Calculated properties

We ran r2SCAN on cesium sodium lead fluoride (CsNaPbF6) in P312, trigonal and found that its shortest Pb–F bond length is 2.08 Å, its shortest Na–F bond length is 2.30 Å and its shortest Cs–F bond length is 3.01 Å.
We ran r2SCAN on lanthanum nickel gold antimonide (La2Ni3AuSb4) in P-4m2, tetragonal and found that its shortest Ni–Sb bond length is 2.50 Å, its shortest Au–Sb bond length is 2.70 Å and its shortest La–Ni bond length is 3.40 Å.
We ran r²SCAN+rVV10 on C16H11F3N2O3 in P-1 and found that its shortest C–H bond length is 1.08 Å, its shortest C–O bond length is 1.21 Å, its N–N nearest-neighbor distance is 1.31 Å, its shortest C–F bond length is 1.35 Å, its shortest C–N bond length is 1.36 Å and its shortest O–N bond length is 1.36 Å.
When GdCrSO6 in P-31c, trigonal is calculated with r²SCAN+U, the shortest S–O bond length is 1.68 Å, the shortest Cr–O bond length is 1.96 Å and the shortest Gd–O bond length is 2.32 Å.